DFT results

- EuNi4B [P6/mmm]: r2SCAN meta-GGA net magnetization 1.10 μB per atom
- KMgZr2F11 [P1]: r2SCAN meta-GGA net magnetization 0.00 μB per atom
- LiLaO2 [P3m1]: r2SCAN meta-GGA net magnetization 0.00 μB per atom
- NaBiO2 [Pm]: rev-vdW-DF2 net magnetization 0.00 μB per atom